Calculated properties

Compound  Symmetry  Method  Remark  ΔHf [eV/atom]
WMo₂TaO₈  P2/m  DFT (r2SCAN)  -  -2.24
Ca₃STe₂  P3̄m1  DFT (PBEsol)  -  -1.81
SnGe₃O₈  C2/m  WC  doubtful: it includes the strain energy of another functional's geometry  -1.71
Mn₂Pd₃Ni  C2/m  MACE-MPA-0 (machine-learned potential)  -  -0.19
Pb₂HfNbO₆  P4/mmm  DFT (r2SCAN)  -  -2.43
Zr₂Nb₂C₃  C2/m  hybrid DFT (HSE06)  -  -0.89
MnV₂B₄  Immm  MACE-MPA-0 (machine-learned potential)  -  -0.63
Hg2CdTe3  I4/mmm  r²SCAN+SOC  doubtful: it includes the strain energy of another functional's geometry  -0.18